Relaxed structures from a DFT study of the gas-phase silylation Co(acac)2 + Si2H6 → Co(SiH3)(acac) + SiH3OC(CH3)(CHC(CH3)(O)); acac: acetylacetonate

They can include metastable forms and fragments. Learned potentials proposed many of the starting structures.

The products' complex (10 C, 1 Co, 20 H, 4 O and 2 Si atoms, quartet), relaxed in ωB97X-D3(BJ):
37
pbc="F F F"
Co -0.115 0.34 0.784
C -3.418 2.47 2.43
H -2.854 2.973 3.231
H -4.144 3.17 1.997
H -3.951 1.623 2.888
C -2.438 1.935 1.41
O -1.584 1.114 1.854
C -2.541 2.373 0.067
H -3.326 3.093 -0.163
C -1.737 1.942 -0.996
C -1.993 2.481 -2.385
H -1.067 2.933 -2.772
H -2.799 3.226 -2.405
H -2.255 1.645 -3.053
O -0.779 1.101 -0.908
C 3.243 -1.922 -1.366
H 3.697 -0.921 -1.418
H 3.163 -2.315 -2.391
H 3.899 -2.575 -0.779
C 1.889 -1.825 -0.728
O 1.003 -0.975 -1.257
C 1.548 -2.601 0.338
H 2.284 -3.333 0.674
C 0.269 -2.597 1.028
C -0.058 -3.812 1.861
H -1.086 -3.746 2.237
H 0.639 -3.849 2.715
H 0.083 -4.735 1.28
O -0.544 -1.662 0.997
Si 1.094 0.048 -2.597
H 2.104 -0.544 -3.514
H 1.553 1.395 -2.213
H -0.204 0.003 -3.291
Si 2.146 0.806 1.485
H 2.43 2.193 1.983
H 3.175 0.625 0.397
H 2.673 -0.079 2.582
